DFT results

triclinic Cu4P3S4 (No. 2) was studied in DFT (r2SCAN), where its formation energy equals -0.28 eV per atom.

orthorhombic TiOBr (No. 59) was studied in BEEF-vdW, where its formation energy equals -2.22 eV per atom.

Within r²SCAN+rVV10, orthorhombic Ti2SnMoS8 (No. 25) is found to have a formation energy of -0.93 eV per atom.

Within AM05, cubic Mn3Sn (No. 225) (remark: not the ground state; doubtful: it includes the strain energy of another functional's geometry) is found to have a formation energy of 0.42 eV per atom.